DFT results

NiCp(NO) adsorbed on Ni-terminated δ-Ni2Si(100) (axes b < a < c) precovered with 3.8 Cl per nm², surface cell area 1.05 nm² by rev-vdW-DF2 (remark: the layer rearranges into a higher form than its reference, and a lower one may exist; an adsorbate's ring lies on the surface, and has nearly left its metal) => d_min(Ni–Si), adsorbate Ni to surface Si 2.31 Å, d_min(Ni_ads-Ni_surf) 2.50 Å, d_min(C–Ni), adsorbate C to surface Ni 2.15 Å, d_min(N–Ni), adsorbate N to surface Ni 1.83 Å, d_max(C-C) within the adsorbate 1.48 Å, Ni-C bond length of the adsorbed species 2.01 Å